Simulation summary

formula	space group	theory	result
Sr3Ag4Sn2	C2/m	r²SCAN	mean Bader atomic volume of strontium 20.6 Å^3; mean Bader atomic volume of silver 29.4 Å^3; mean Bader atomic volume of tin 34.1 Å^3
orthorhombic Fe5Ga	Cmmm	r²SCAN	mean Bader atomic volume of iron 11.9 Å^3; mean Bader atomic volume of gallium 13.2 Å^3
trigonal CsInNpBr6	P312	r²SCAN+U	mean Bader atomic volume of cesium 41.2 Å^3; mean Bader atomic volume of indium 32.0 Å^3; mean Bader atomic volume of neptunium 19.8 Å^3; mean Bader atomic volume of bromine 43.2 Å^3
monoclinic AgBi2O3F	P2_1/m	r²SCAN+rVV10	mean Bader atomic volume of silver 20.5 Å^3; mean Bader atomic volume of bismuth 18.6 Å^3; mean Bader atomic volume of oxygen 13.8 Å^3; mean Bader atomic volume of fluorine 13.1 Å^3
trigonal Ba6N3ClF2	P-3m1	r²SCAN+rVV10	mean Bader atomic volume of barium 26.9 Å^3; mean Bader atomic volume of nitrogen 20.5 Å^3; mean Bader atomic volume of chlorine 32.4 Å^3; mean Bader atomic volume of fluorine 16.5 Å^3
trigonal KAgFe2I8	P-3	r²SCAN+U+rVV10	mean Bader atomic volume of potassium 27.6 Å^3; mean Bader atomic volume of silver 20.3 Å^3; mean Bader atomic volume of iron 14.3 Å^3; mean Bader atomic volume of iodine 47.9 Å^3
tetragonal Cs4RhO5	I4	r²SCAN	mean Bader atomic volume of cesium 34.0 Å^3; mean Bader atomic volume of rhodium 12.6 Å^3; mean Bader atomic volume of oxygen 16.2 Å^3
trigonal Eu2ZnVO2S2	P3m1	r²SCAN	mean Bader atomic volume of europium 18.6 Å^3; mean Bader atomic volume of zinc 12.7 Å^3; mean Bader atomic volume of vanadium 13.8 Å^3; mean Bader atomic volume of oxygen 15.8 Å^3; mean Bader atomic volume of sulfur 26.3 Å^3